DFT results

BaSiS₃ (space group C2/m)
functional: PBEsol
mean atomic volume: 24.3 Å^3/atom

manganese nickel oxide Mn₂NiO₈ (space group P3̄), uud state
functional: mTASK
magnetization M: 0.06 μB per atom

GeZrO₃ (space group R3m)
functional: HSE06
C33: 115.5 GPa
C44: 36.91 GPa
Poisson's ratio ν_H in the Hill approximation: 0.337
polycrystalline P-wave velocity: 6.037 km/s
v_t (polycrystal): 2.997 km/s
elastic-constant Debye temperature T_D: 412.4 K

cobalt gallium sulfide CoGa₂S₄ (space group P3̄m1)
functional: rVV10+SOC
magnetization M: 0.14 μB per atom

Ir₃PtPd₃Al intermetallic (space group C2/c)
functional: PET-OMat-S (machine-learned potential)
E_form: -0.15 eV per atom

potassium calcium bromide K₂CaBr₄ (space group I4/mmm), in the Rb₂CaBr₄ lattice
functional: GW (G0W0 from r2SCAN)
theoretical band-gap energy: 6.49 eV

Ta2RuGe2 (space group P4/mbm)
functional: LDA (VWN)
mean density of states in a window of roughly ±0.2 eV centred on E_F: 0.303 states/eV per atom

ordered PbS₀.₅Se₀.₅, 2D slab, biaxial strain ε_∥ = -0.8%
functional: r2SCAN
remark: doubtful
CBM effective mass: 0.15 mₑ

InCrFCl₂ (space group P4/mmm), FM configuration
functional: HSE06
remark: doubtful
theoretical band-gap energy: 1.25 eV

strontium magnesium selenide Sr₂MgSe₃ (space group P3̄m1)
functional: WC
hole conductivity effective mass (directional harmonic mean): 0.378 mₑ

NbSI₂ (space group C2)
functional: PBE0
theoretical direct band gap: 2.134 eV

spinel MgFe₂O₄
functional: PBEsol
remark: not the ground state
theoretical density: 4.499 g cm⁻³
average nearest-neighbor distance ⟨d_NN⟩: 1.982 angstrom
a: 8.389 angstrom
average of the 6 shortest interatomic distances from the Fe site: 2.013 angstrom
experimental value: density 4.52 g/cm³ (spinel, X-ray density), a = 8.383 Å (spinel, synthetic)

NbSiC2 (space group Pmc21)
functional: PBEsol
E_form: 0.07 eV per atom

BaMg₂GaO₄F (space group I4/mcm)
functional: HSE06
theoretical direct band gap: 5.242 eV

Pd₂₀AgAu₃ intermetallic (space group I4/mmm), uniaxial strain ε = +0.8% along [110]
functional: HSE06
theoretical band-gap energy: 0.00 eV

scandium tin oxide Sc₂Sn₂O₇ (space group C2/m)
functional: rigid-ion Morse (force field)
mean atomic volume: 14.3 Å^3/atom